Computed values

Task: estimate the PET-OMat-S (machine-learned potential) result for alpha-LiFeO2-type lithium indium oxide.
Answer: volume 11.4 Å³/atom

Task: estimate the SevenNet-l3i5 (machine-learned potential) result for rhombohedral RuWN (R3m).
Answer: formation energy 0.23 eV/atom

Q: What does r²SCAN+rVV10 give for fluorite calcium fluoride (-3% (001) biaxial strain)?
A: The computed band gap is 7.96 eV.
When unstrained CaF2 (Fm-3m) is measured, the band gap is 12.5 eV.

Task: estimate the PBEsol result for B1 lithium chloride (+3.6% (001) biaxial strain, out-of-plane dimension fixed).
Answer: mean distance to the nearest neighbour 2.530 Å, shortest distance from Li to its first shell of neighbours 2.530 Å and longest distance from Li to its first shell of neighbours 2.621 Å

Q: What does PBE give for wurtzite boron phosphide?
A: The electron effective mass is 0.35 m_e.
Measurements on BP (zincblende, F-43m) find an electron mass of 0.67 m_e (300 K).

Task: estimate the LAK result for D022 vanadium trialuminide (I4/mmm) (+2% (001) biaxial strain) (remark: doubtful).
Answer: density of states within about 0.2 eV of the Fermi level 0.159 states/eV per atom

Q: What does PET-OMat-S (machine-learned potential) give for Ti2TaRu3 (P4/mmm) (remark: without LO-TO splitting)?
A: The highest zone-center phonon is 309 cm-1.

Task: estimate the PBEsol result for tetragonal Ti2CuRh (P4/mmm) (in the RhCuAl2 lattice) (remark: doubtful).
Answer: mean Fermi velocity 2.532 10⁵ m/s